Simulation summary

ordered CdTe$_{0.5}$Se$_{0.5}$ (P$\bar{4}$m2) by HSE (remark: doubtful: it includes the strain energy of another functional's geometry) => energy of mixing from CdTe and CdSe in the F-43m structure 15.68 meV/atom